According to OFR2, a neutral Mo vacancy in TaWMo2 (P4/mmm) (32-atom cell) has a DOS within ~0.4 eV of E_F of 0.589 states/eV per atom.

At the HSE06 hybrid DFT level, a neutral Mo-on-Ti antisite in Mo2TaTi (P4mm) (32-atom supercell) shows a DOS within ~0.4 eV of E_F of 0.751 states/eV per atom.

At the BEEF-vdW level, α-MoB2 (P6/mmm) shows a DOS within ~0.4 eV of E_F of 0.507 states/eV per atom.

At the DFT-LDA level, Ni2B (I4/mcm) shows a DOS within ~0.4 eV of E_F of 0.639 states/eV per atom.

At the r2SCAN meta-GGA level, a neutral Sb vacancy in Ti5Ge2Sb (I4/mcm) (32-atom cell) shows a DOS within ~0.4 eV of E_F of 1.064 states/eV per atom.

At the r2SCAN-L level, Zr2InAl (P4/mmm) shows a DOS within ~0.4 eV of E_F of 0.636 states/eV per atom.

At the r2SCAN meta-GGA level, substitutional Ir on the W site in WB (C2/c) (substitution level 1/14) shows a DOS within ~0.4 eV of E_F of 0.364 states/eV per atom.

According to r2SCAN+SOC, substitutional Hf on the Zr site in CuPd2Zr (Pmmn) (substitution level 1/8) has a DOS within ~0.4 eV of E_F of 0.406 states/eV per atom.

According to DFT-LDA, substitutional Sn on the Si site in Mn5Si3-type Zr5Si3 (substitution level 1/12) has a DOS within ~0.4 eV of E_F of 0.566 states/eV per atom.

At the r2SCAN meta-GGA level, substitutional Cd on the Ga site (6-fold site) in Ga9Cu2Y3 (C2/m) (substitution level 1/18) shows a DOS within ~0.4 eV of E_F of 0.301 states/eV per atom.

At the HSE12 level, substitutional Sc on the Ta site in C15 V2Ta (substitution level 1/8) shows a DOS within ~0.4 eV of E_F of 0.825 states/eV per atom.

At the HSE06 hybrid DFT level, Hf substituting for Sc in CaScSn6 (P4/mmm) (1 in 4) shows a DOS within ~0.4 eV of E_F of 0.399 states/eV per atom.

According to DFT (PBEsol), Bi2MnHf3Sc3 (P-62m) has a DOS within ~0.4 eV of E_F of 1.002 states/eV per atom, a near-E_F spin polarization of 6.88 % and a maximum site-projected spin moment of 0.948 μB.

According to optPBE-vdW, InAgAuCa (F-43m) has a DOS within ~0.4 eV of E_F of 0.395 states/eV per atom.

At the r2SCAN meta-GGA level, Re substituting for Co in L12 TiCo3 (Pm-3m) (16.7% Re) shows a DOS within ~0.4 eV of E_F of 0.893 states/eV per atom, a near-E_F spin polarization of -48.66 %, a total magnetic moment per cell of 6.071 μB and a maximum site-projected spin moment of 1.760 μB.

At the DFT (PBEsol) level, a neutral Ni-on-Al antisite (next to 6 Al, 4 Mo and 2 Ni) in Al4Ni2MoTi (Pmm2) (32-atom supercell) shows a DOS within ~0.4 eV of E_F of 0.686 states/eV per atom, a near-E_F spin polarization of 2.20 %, a total magnetic moment per cell of 0.802 μB and a maximum site-projected spin moment of 0.181 μB.

According to r2SCAN meta-GGA, CaCuO2 (P4/mmm) has a DOS within ~0.4 eV of E_F of 0.173 states/eV per atom.

At the r2SCAN+rVV10 level, substitutional Pb on the Ga site (site 1 of 3) in Ga4InPt3La2 (C222) (substitution level 1/12) shows a DOS within ~0.4 eV of E_F of 0.489 states/eV per atom.

According to OFR2, MgRuFeP2 (I-4m2) has a DOS within ~0.4 eV of E_F of 0.530 states/eV per atom.

According to r2SCAN meta-GGA, Sc3Fe2Co7 (R-3m) has a DOS within ~0.4 eV of E_F of 0.801 states/eV per atom, a near-E_F spin polarization of -55.54 % and a maximum site-projected spin moment of 2.658 μB.

At the DFT (PBEsol) level, Pt substituting for Rh in La5Rh2In (Fmmm) (1 in 8) shows a DOS within ~0.4 eV of E_F of 1.052 states/eV per atom.

According to r2SCAN meta-GGA, AgO (P42/mmc) has a DOS within ~0.4 eV of E_F of 0.485 states/eV per atom, a VRH shear modulus G of 8.15 GPa, a Hill-averaged Young's modulus of 23.91 GPa, an elastic stiffness coefficient c11 of 139.8 GPa, an elastic stiffness coefficient c12 of 85.22 GPa and an elastic stiffness coefficient c13 of 117.3 GPa.

At the optPBE-vdW level, Au2NiSc3 (P4/mmm) shows a DOS within ~0.4 eV of E_F of 0.837 states/eV per atom.

According to HSE06 hybrid DFT, Au2Pt (I4/mmm) has a DOS within ~0.4 eV of E_F of 0.314 states/eV per atom.